Calculated properties

1. rutile GeO2 (P42/mnm), F on O's site next to N on O's site, charge 0, C2v symmetry: PBEsol at r2SCAN's lattice average N–Ge bond length over 3 bonds to the defect N 1.819 angstrom, d_min(F–Ge) at the defect 1.980 angstrom